Simulation summary

r2SCAN predicts that cubic ZrCo5 [F-43m] (uniaxial strain ∥ [111]: -3.6%) has an atomic volume of 12.5 Å³/atom.

PBEsol predicts that Mg4SnS2Se3 [R-3m] has a ΔHf of -1.14 eV/atom.

SevenNet-l3i5 (machine-learned potential) predicts that tetragonal Ti2TaNbNi2Si10 [I4/mmm] has a bulk modulus B of 144 GPa.

MACE-MPA-0 (machine-learned potential) gives V4AuAlGe2 [P-6m2] an atomic volume of 15.1 Å³/atom.

MGGAC gives C5H5BrIN [P21/m] (remark: doubtful) a harmonic mean of the directional hole effective masses of 4.498 m_0.

HISS gives orthorhombic PbSnS2 [Amm2] ((001) plane strained biaxially by +2%, remaining dimensions unchanged) (remark: doubtful: the k-points may have missed a band edge, or a crossing of bands) a computed bandgap of 1.59 eV. Experimentally, unstrained PbSnS2 (Pnma) has an optical gap of 1.05 eV.

r2SCAN+rVV10 predicts that C18H10Cl2N2O4 [P21/c] has a computed bandgap of 0.00 eV.

r2SCAN+rVV10 gives CuP2CrSe6 [C2] a ΔHf of -0.34 eV/atom.

HSE06 predicts that CdZrSi2O7 [C2] (-4.5% uniaxial strain along [100]) has a computed bandgap of 5.61 eV.

MACE-MPA-0 (machine-learned potential) gives trigonal Ge3Sn4 [P-3m1] an atomic volume of 25.4 Å³/atom.

LDA gives tetragonal CoGaGe [P4/nmm] (-2.4% biaxial strain parallel to (001)) (remark: doubtful) a ΔE vs. the undeformed cell of 13.86 meV/atom and a direction-averaged in-plane stress σip (positive for tension) of -7.490 GPa.

r2SCAN predicts that AgMnInTe3 [Cm] (spins parallel) has a largest local spin magnetic moment μ_spin of 4.390 μB.